* orthorhombic ordered Zr0.5Hf0.5Si2 (space group F222): PET-OMat-S (machine-learned potential) B_0 123 GPa
* cubic SrSnO3 (space group Pm-3m): GGA-PBEsol B_0 156 GPa